Computed values

ωB97M(2)//PBE0-D3(BJ) gives the gas-phase reaction AlH2I → AlHI + H (remark: not checked against measurements) a BDE at 298 K of 346.5 kJ/mol.

PBE0-D3(BJ) gives the gas-phase reaction SnF4(thf) → SnF4 + THF (thf: tetrahydrofuran) (remark: not checked against measurements) a BDE at 298 K of 92.6 kJ/mol and a reaction entropy change at 298 K, 1 bar of 153 J/(mol K).

ωB97M-V//PBE0-D3(BJ) gives the gas-phase reaction YCl2(SMe) → YCl2 + SMe (remark: not checked against measurements) a BDE at 298 K of 364.3 kJ/mol, a Gibbs free energy change of the reaction at 298 K and 1 bar of 319 kJ/mol, a Gibbs free energy change of the reaction at 500 K and 1 bar of 286 kJ/mol and a Gibbs free energy change of the reaction at 700 K and 1 bar of 252 kJ/mol.

r2SCAN-D4//PBE0-D3(BJ) predicts that the gas-phase reaction Ge(NMe2)3(OH) → Ge(NMe2)2(OH) + NMe2 (remark: not checked against measurements) has a BDE at 298 K of 261.4 kJ/mol.

ωB97M(2)//PBE0-D3(BJ) gives the gas-phase reaction Cr(CO)5(SMe2) → Cr(CO)5 + Me2S (remark: this method missed its lab check) a BDE at 298 K of 159.9 kJ/mol.

ωB97M(2)//PBE0-D3(BJ) gives the gas-phase reaction Al(NMe2)(OH)2 → Al(NMe2)(OH) + OH (remark: not checked against measurements) a BDE at 298 K of 535.3 kJ/mol.

PBE0-D3(BJ) gives the gas-phase reaction MgCp2(NCMe) → MgCp2 + MeCN (NCMe: acetonitrile) (remark: not checked against measurements) a BDE at 298 K of 18.8 kJ/mol and a reaction entropy change at 298 K, 1 bar of 106 J/(mol K).

ωB97M-V//PBE0-D3(BJ) gives the gas-phase reaction Mo(C6H6)(CO)3 → Mo(CO)3 + C6H6 (remark: not checked against measurements) a BDE at 298 K of 260.1 kJ/mol, a Gibbs free energy change of the reaction at 298 K and 1 bar of 210 kJ/mol, a Gibbs free energy change of the reaction at 500 K and 1 bar of 174 kJ/mol and a Gibbs free energy change of the reaction at 700 K and 1 bar of 139 kJ/mol.

ωB97M(2)//PBE0-D3(BJ) predicts that the gas-phase reaction Hf(NMe2)4(OH2) → Hf(NMe2)4 + H2O (remark: not checked against measurements; a species has a lower, rearranged form) has a BDE at 298 K of 30.4 kJ/mol.

PBE0-D3(BJ) predicts that the gas-phase reaction WCp(CO)2(NO) → W(CO)2(NO) + Cp (remark: not checked against measurements) has a BDE at 298 K of 545.5 kJ/mol and a reaction entropy change at 298 K, 1 bar of 216 J/(mol K).

ωB97M-V//PBE0-D3(BJ) gives the gas-phase reaction BH3(AsH3) → BH3 + AsH3 (remark: this method missed its lab check) a BDE at 298 K of 62.9 kJ/mol, a Gibbs free energy change of the reaction at 298 K and 1 bar of 22 kJ/mol, a Gibbs free energy change of the reaction at 500 K and 1 bar of -5 kJ/mol and a Gibbs free energy change of the reaction at 700 K and 1 bar of -31 kJ/mol.

ωB97M(2)//PBE0-D3(BJ) predicts that the gas-phase reaction BCl2(SMe) → BCl2 + SMe (remark: not checked against measurements) has a BDE at 298 K of 435.9 kJ/mol.

PBE0-D3(BJ) gives the gas-phase reaction TaCl4(NHEt) → TaCl4 + NHEt (remark: not checked against measurements) a BDE at 298 K of 322.6 kJ/mol and a reaction entropy change at 298 K, 1 bar of 184 J/(mol K).

ωB97M-V//PBE0-D3(BJ) gives the gas-phase reaction VCl3(NiPr2) → VCl3 + NiPr2 (remark: not checked against measurements; unsure, as CCSD(T) disagrees) a BDE at 298 K of 252.7 kJ/mol, a Gibbs free energy change of the reaction at 298 K and 1 bar of 192 kJ/mol, a Gibbs free energy change of the reaction at 500 K and 1 bar of 150 kJ/mol and a Gibbs free energy change of the reaction at 700 K and 1 bar of 109 kJ/mol.

r2SCAN-D4//PBE0-D3(BJ) gives the gas-phase reaction Ni(thd)2 → Ni(thd) + thd (thd: 2,2,6,6-tetramethyl-3,5-heptanedionato) (remark: not checked against measurements; a ground state's spin is unsure) a BDE at 298 K of 414.5 kJ/mol.

CCSD(T)//PBE0-D3(BJ) predicts that the gas-phase reaction Zr(MeCp)Me3 → Zr(MeCp)Me2 + Me (remark: not checked against measurements) has a BDE at 298 K of 302.0 kJ/mol.

ωB97M(2)//PBE0-D3(BJ) predicts that the gas-phase reaction Sr(C5Me5)2 → Sr(C5Me5) + C5Me5 (remark: not checked against measurements) has a BDE at 298 K of 323.1 kJ/mol.

ωB97M(2)//PBE0-D3(BJ) gives the gas-phase reaction AlMe2(hmds) → AlMe2 + hmds (hmds: bis(trimethylsilyl)amido) (remark: not checked against measurements) a BDE at 298 K of 479.8 kJ/mol.

ωB97M(2)//PBE0-D3(BJ) gives the gas-phase reaction Nb(OH)5 → Nb(OH)4 + OH (remark: not checked against measurements) a BDE at 298 K of 414.2 kJ/mol.

ωB97M-V//PBE0-D3(BJ) predicts that the gas-phase reaction TiCl3(OAc) → TiCl3 + OAc (remark: not checked against measurements) has a BDE at 298 K of 376.6 kJ/mol, a Gibbs free energy change of the reaction at 298 K and 1 bar of 323 kJ/mol, a Gibbs free energy change of the reaction at 500 K and 1 bar of 285 kJ/mol and a Gibbs free energy change of the reaction at 700 K and 1 bar of 248 kJ/mol.

ωB97M(2)//PBE0-D3(BJ) gives the gas-phase reaction TaCl4(OEt) → TaCl4 + OEt (remark: not checked against measurements) a BDE at 298 K of 400.5 kJ/mol.

CCSD(T)//PBE0-D3(BJ) gives the gas-phase reaction Pt(mmp)2 → Pt(mmp) + mmp (mmp: 1-methoxy-2-methyl-2-propoxo) (remark: not checked against measurements) a BDE at 298 K of 434.0 kJ/mol.

ωB97M-V//PBE0-D3(BJ) gives the gas-phase reaction GaEt3(NCMe) → GaEt3 + MeCN (NCMe: acetonitrile) (remark: this method missed its lab check) a BDE at 298 K of 44.5 kJ/mol, a Gibbs free energy change of the reaction at 298 K and 1 bar of 5 kJ/mol, a Gibbs free energy change of the reaction at 500 K and 1 bar of -25 kJ/mol and a Gibbs free energy change of the reaction at 700 K and 1 bar of -54 kJ/mol.

ωB97M-V//PBE0-D3(BJ) gives the gas-phase reaction Fe(Me-amd)2 → Fe(Me-amd) + Me-amd (Me-amd: N,N'-dimethylacetamidinato) (remark: not checked against measurements; a ground state's spin is unsure) a BDE at 298 K of 408.3 kJ/mol, a Gibbs free energy change of the reaction at 298 K and 1 bar of 354 kJ/mol, a Gibbs free energy change of the reaction at 500 K and 1 bar of 315 kJ/mol and a Gibbs free energy change of the reaction at 700 K and 1 bar of 276 kJ/mol.

ωB97M-V//PBE0-D3(BJ) gives the gas-phase reaction Rh(iPr-amd)(cod) → Rh(iPr-amd) + cod (cod: 1,5-cyclooctadiene, iPr-amd: N,N'-diisopropylacetamidinato) (remark: not checked against measurements; the functionals disagree widely; a ground state's spin is unsure) a BDE at 298 K of 339.6 kJ/mol, a Gibbs free energy change of the reaction at 298 K and 1 bar of 272 kJ/mol, a Gibbs free energy change of the reaction at 500 K and 1 bar of 226 kJ/mol and a Gibbs free energy change of the reaction at 700 K and 1 bar of 182 kJ/mol.

PBE0-D3(BJ) gives the gas-phase reaction HfCl3(NEt2) → HfCl3 + NEt2 (remark: not checked against measurements) a BDE at 298 K of 387.8 kJ/mol and a reaction entropy change at 298 K, 1 bar of 180 J/(mol K).

ωB97M-V//PBE0-D3(BJ) gives the gas-phase reaction HfMe(OMe)3 → Hf(OMe)3 + Me (remark: not checked against measurements) a BDE at 298 K of 327.6 kJ/mol, a Gibbs free energy change of the reaction at 298 K and 1 bar of 272 kJ/mol, a Gibbs free energy change of the reaction at 500 K and 1 bar of 233 kJ/mol and a Gibbs free energy change of the reaction at 700 K and 1 bar of 194 kJ/mol.

ωB97M(2)//PBE0-D3(BJ) gives the gas-phase reaction TiCpBr3 → TiCpBr2 + Br a BDE at 298 K of 301.8 kJ/mol.

ωB97M(2)//PBE0-D3(BJ) predicts that the gas-phase reaction GeMe3(SiCl3) → GeMe3 + SiCl3 has a BDE at 298 K of 331.0 kJ/mol.

r2SCAN-D4//PBE0-D3(BJ) predicts that the gas-phase reaction Y(OMe)3 → Y(OMe)2 + OMe (remark: not checked against measurements) has a BDE at 298 K of 432.5 kJ/mol.

PBE0-D3(BJ) predicts that the gas-phase reaction GaMe3(OMe2) → GaMe3 + Me2O (remark: this method missed its lab check) has a BDE at 298 K of 46.5 kJ/mol and a reaction entropy change at 298 K, 1 bar of 155 J/(mol K).

ωB97M(2)//PBE0-D3(BJ) predicts that the gas-phase reaction GaMe2I → GaMeI + Me (remark: not checked against measurements) has a BDE at 298 K of 312.8 kJ/mol.